First-principles data

HSE06 predicts that Se at the Ge position in zinc-blende Ge<sub>0.5</sub>Si<sub>0.5</sub> (ordered configuration, +1 charge state, spin moment 1 μ<sub>B</sub>) (remark: from a small supercell, whose images affect the defect strongly) has a distance from Se to Si (the 3 nearest Si) of 2.53 Å, a stretching force constant between Se and Si (the 3 nearest Si) of 1.6 eV/Å², a distance from Se to Si (the 4th nearest Si) of 2.54 Å and a stretching force constant between Se and Si (the 4th nearest Si) of 2.9 eV/Å².